Computed values

Compound & Space group & System & Theory & Volume [Å³/atom] \\
\hline
ZnCNi3 & Pm-3m, #221 & +2% biaxial strain in the (001) plane & PBEsol & 10.6 \\